{"compound": "MgYPdCu", "space_group": "F4̄3m", "method": "DFT (r2SCAN)", "phonon-limited resistivity at 300 K [μΩ cm]": 23.6}
{"compound": "ordered CaSe₀.₇₅Te₀.₂₅", "space_group": "I4/mmm", "method": "hybrid DFT (HSE06)", "calculated band gap [eV]": 2.80}
{"compound": "MgBi₄O₈", "space_group": "P1̄", "system": "+2% biaxial strain in the (001) plane, other dimensions held", "method": "MS1", "calculated band gap [eV]": 1.17}
{"compound": "Zn4VPN6", "space_group": "Cm", "method": "DFT-PBEsol", "bulk modulus [GPa]": 179}